an N dangling bond (backed by two Si) with Se in place of the N near the interface of SiO2 on Si3N4, 6.0 Å into the amorphous Si3N4 from interface 2 / DFT-HSE06 (remark: one site in one model; shallow levels aren't counted) / stable charge state at the a-Si3N4 VBM 2 e / q at E_F = E_CBM of amorphous Si3N4 0.00 e